compound & space group & system & functional & remark & result \\
\hline
monoclinic CuPtOCl₂ & C2/c & keeping the PdPtOCl₂ lattice & r²SCAN & - & mean distance to the nearest neighbour 2.119 Å; mean distance from the Cu site to its 2 nearest neighbours 2.026 Å \\
orthorhombic Hg₄ZnSe₄Te & Imm2 & +2% equibiaxial strain in (001), other strain components zero & r²SCAN & - & mean distance to the nearest neighbour 2.679 Å; shortest distance from Hg to its first shell of neighbours 2.712 Å; longest distance from Hg to its first shell of neighbours 2.842 Å \\
Fe5CoNi & R3m & +4.5% biaxial strain in the (10-10) plane, other dimensions held & GGA-PBEsol & doubtful & mean distance to the nearest neighbour 2.452 Å; shortest distance from Co to its first shell of neighbours 2.452 Å; longest distance from Co to its first shell of neighbours 2.554 Å \\
CrFePt6 & P4/mmm & +1.6% biaxial strain in the (110) plane, other dimensions held & r²SCAN & - & mean distance to the nearest neighbour 2.766 Å; shortest distance from Pt to its first shell of neighbours 2.756 Å; longest distance from Pt to its first shell of neighbours 2.814 Å \\
SrCaNi4F12 & C2/m & +2% biaxial strain in the (001) plane, other dimensions held & HSE06 & - & mean distance to the nearest neighbour 2.063 Å; shortest distance from F to its first shell of neighbours 2.008 Å; longest distance from F to its first shell of neighbours 2.068 Å \\
orthorhombic VCoGe & Pnma & -2.4% equibiaxial strain in (001), other strain components zero & r²SCAN & - & mean distance to the nearest neighbour 2.335 Å; shortest distance from Co to its first shell of neighbours 2.261 Å; longest distance from Co to its first shell of neighbours 2.846 Å \\
triclinic C₁₁H₁₅CuCl₂N₂O₂ & P1 & keeping the C₁₁H₁₅AuCl₂N₂O₂ lattice & r2SCAN+D3(BJ) & - & mean distance to the nearest neighbour 1.203 Å; mean distance from the Cu site to its 4 nearest neighbours 2.045 Å \\
orthorhombic TaPtTe₅ & Cmcm & +3% equibiaxial strain in (010), other strain components zero & r2SCAN+D3(BJ) & - & mean distance to the nearest neighbour 2.754 Å; shortest distance from Ta to its first shell of neighbours 2.852 Å; longest distance from Ta to its first shell of neighbours 2.988 Å \\
tetragonal MgCdS₂ & P-4m2 & keeping the MgCdSe₂ lattice & HSE06 & - & mean distance to the nearest neighbour 2.600 Å; mean distance from the S site to its 4 nearest neighbours 2.619 Å \\
monoclinic MgZn₂InGaO₆ & Pm & +1.5% equibiaxial strain in (001), other strain components zero & r²SCAN & - & mean distance to the nearest neighbour 1.984 Å; shortest distance from In to its first shell of neighbours 2.021 Å; longest distance from In to its first shell of neighbours 2.261 Å \\
trigonal CuGaAs₂Se₆ & P-31c & keeping the CuGaP₂Se₆ lattice & r2SCAN+D3(BJ) & - & mean distance to the nearest neighbour 2.370 Å; mean distance from the As site to its 4 nearest neighbours 2.339 Å \\
La₂Sn₂O₇ pyrochlore & - & under uniaxial strain of +3% in the [110] direction, other dimensions fixed & HSE06 & - & mean distance to the nearest neighbour 2.155 Å; shortest distance from Sn to its first shell of neighbours 2.077 Å; longest distance from Sn to its first shell of neighbours 2.129 Å \\
monoclinic La₃Cu₂Sn₄ & C2/m & +2% equibiaxial strain in (100), other strain components zero & r²SCAN & - & mean distance to the nearest neighbour 2.816 Å; shortest distance from La to its first shell of neighbours 3.270 Å; longest distance from La to its first shell of neighbours 3.647 Å \\
orthorhombic Ca₂GeAs₂ & Cmc2₁ & keeping the Ca₂GeP₂ lattice & HSE06 & - & mean distance to the nearest neighbour 2.634 Å; mean distance from the As site to its first shell of neighbours 2.471 Å \\
tetragonal Ir₃Si & I4/mcm & +4.5% equibiaxial strain in (001), other strain components zero & r²SCAN & - & mean distance to the nearest neighbour 2.516 Å; shortest distance from Si to its first shell of neighbours 2.439 Å; longest distance from Si to its first shell of neighbours 2.745 Å \\
monoclinic WMo₃N₄ & C2/m & under uniaxial strain of +2% in the [001] direction, other dimensions fixed & r²SCAN & - & mean distance to the nearest neighbour 2.170 Å; shortest distance from N to its first shell of neighbours 2.154 Å; longest distance from N to its first shell of neighbours 2.252 Å \\
Sr4Ag3Sn & Pmm2 & +3% biaxial strain in the (001) plane, other dimensions held & r²SCAN & - & mean distance to the nearest neighbour 3.162 Å; shortest distance from Sn to its first shell of neighbours 2.983 Å; longest distance from Sn to its first shell of neighbours 2.983 Å \\
laitakarite (Bi4Se3) & R-3m & +2% biaxial strain in the (10-10) plane, other dimensions held & r2SCAN+D3(BJ) & - & mean distance to the nearest neighbour 2.951 Å; shortest distance from Bi to its first shell of neighbours 2.886 Å; longest distance from Bi to its first shell of neighbours 3.112 Å \\
InGa4Al2Sb7 & R3m & -4.5% biaxial strain in the (0001) plane, other dimensions held & r²SCAN & - & mean distance to the nearest neighbour 2.597 Å; shortest distance from In to its first shell of neighbours 2.693 Å; longest distance from In to its first shell of neighbours 2.762 Å \\
rhombohedral MgPb₂ZnTe₄ & R3m & keeping the MgCd₂ZnTe₄ lattice & GGA-PBEsol & - & mean distance to the nearest neighbour 2.781 Å; mean distance from the Pb site to its 4 nearest neighbours 2.991 Å \\
tetragonal AgAl₃P₂Se₂ & P-4m2 & keeping the AgAl₃As₂Se₂ lattice & HSE06 & - & mean distance to the nearest neighbour 2.460 Å; mean distance from the P site to its 4 nearest neighbours 2.413 Å \\
cubic RhLi₇ & Fm-3m & under +3.38% shear between [001] and [110] & r²SCAN & - & mean distance to the nearest neighbour 2.769 Å; shortest distance from Li to its first shell of neighbours 2.769 Å; longest distance from Li to its first shell of neighbours 2.836 Å \\
Sc3VCo4 & R-3m & on the lattice of Sc3VRu4 & r²SCAN & doubtful & mean distance to the nearest neighbour 2.606 Å; mean distance from the Co site to its 14 nearest neighbours 2.905 Å \\
rhombohedral Al₂HfVN₄ & R3m & keeping the Cr₂HfVN₄ lattice & GGA-PBEsol & - & mean distance to the nearest neighbour 2.051 Å; mean distance from the Al site to its 6 nearest neighbours 2.064 Å \\